DFT results

| crystal | symmetry | case | theory | remark | result |
|---|---|---|---|---|---|
| CaNi2SiAs | I4mm | P substituting for As, 1 in 5 | HSE06 | - | density of states within about 0.4 eV of the Fermi level 0.384 states/eV per atom |
| monoclinic NbTaMo2As6 | Cm | - | HLE17 | - | density of states within about 0.4 eV of the Fermi level 0.513 states/eV per atom |
| trigonal VMo3S6Se2 | P3m1 | neutral antisite sulfur on the selenium sublattice (S_Se) (site 1 of 2), simulation box of 36 atoms | rVV10 | - | density of states within about 0.4 eV of the Fermi level 0.169 states/eV per atom; spin polarisation near the Fermi level -32.29 %; net spin moment of the cell 2.498 μB; largest spin moment on one atom 0.766 μB |
| monoclinic Zr5P2Se4 | C2/m | - | rVV10 | - | density of states within about 0.4 eV of the Fermi level 0.377 states/eV per atom |
| RhPt3Cu12 | P4/mmm | - | rMGGAC | - | density of states within about 0.4 eV of the Fermi level 0.549 states/eV per atom |
| rhombohedral Al3CuCo | R3m | gallium substituting for aluminum (GaAl) (next to 3 Co), 1/21 substitution | HSE12 | - | density of states within about 0.4 eV of the Fermi level 0.267 states/eV per atom; spin polarisation near the Fermi level -15.86 %; net spin moment of the cell 13.33 μB; largest spin moment on one atom 1.923 μB |
| trigonal AlZnPd4Zr2 | P-3m1 | - | LDA | - | density of states within about 0.4 eV of the Fermi level 0.588 states/eV per atom |
| trigonal CuCo7Ta3Ti | P3m1 | neutral cobalt vacancy (VCo) (next to 6 Co), simulation box of 36 atoms | PBEsol | - | density of states within about 0.4 eV of the Fermi level 1.351 states/eV per atom; spin polarisation near the Fermi level -7.88 %; net spin moment of the cell 3.736 μB; largest spin moment on one atom 0.578 μB |
| tetragonal Cu4Pd4Pt | I4/mmm | neutral antisite platinum on the copper sublattice (PtCu), simulation box of 27 atoms | r²SCAN+SOC | - | density of states within about 0.4 eV of the Fermi level 0.875 states/eV per atom |
| TiMo7N8 | P-6m2 | - | HSE06 | - | density of states within about 0.4 eV of the Fermi level 0.319 states/eV per atom |
| tetragonal Cu4TiMg | P4/mmm | neutral antisite titanium on the magnesium sublattice (TiMg), simulation box of 24 atoms | PBEsol | - | density of states within about 0.4 eV of the Fermi level 0.591 states/eV per atom; spin polarisation near the Fermi level 5.85 %; largest spin moment on one atom 0.269 μB |
| AuCu3-type Pb3U | Pm-3m | cadmium substituting for lead (CdPb), 1/24 substitution | vdW-DF2 | not the ground state | density of states within about 0.4 eV of the Fermi level 2.004 states/eV per atom; spin polarisation near the Fermi level 64.94 %; net spin moment of the cell 20.62 μB; largest spin moment on one atom 2.392 μB |
| orthorhombic PtCo2Hf5 | Fmmm | copper substituting for cobalt (CuCo), 1/8 substitution | r²SCAN+rVV10 | - | density of states within about 0.4 eV of the Fermi level 0.952 states/eV per atom |
| Chevrel-phase Mo6SrSe8 | - | - | r²SCAN | - | density of states within about 0.4 eV of the Fermi level 0.380 states/eV per atom |
| cubic Co7Ti4Ge6 | Im-3m | - | HSE06 | - | density of states within about 0.4 eV of the Fermi level 0.604 states/eV per atom |
| tetragonal Al4CuRu | I4/mmm | cobalt substituting for ruthenium (CoRu), 1/4 substitution | HSE06 | - | density of states within about 0.4 eV of the Fermi level 0.354 states/eV per atom |